Calculated properties

monoclinic Au<sub>2</sub>CuSn<sub>3</sub> (space group C2/m)
functional: DFT (PBE)
shortest Au–neighbor distance in the first coordination shell: 2.650 Å
longest center-to-vertex distance in the Au coordination polyhedron: 2.987 Å

monoclinic Au<sub>6</sub>In<sub>4</sub>SnBi (space group C2/m)
functional: DFT (PBE)
shortest Au–neighbor distance in the first coordination shell: 2.873 Å
longest center-to-vertex distance in the Au coordination polyhedron: 3.267 Å

Au3Ag4In5 (space group Cm)
functional: r2SCAN meta-GGA
shortest Au–neighbor distance in the first coordination shell: 2.736 Å
longest center-to-vertex distance in the Au coordination polyhedron: 3.094 Å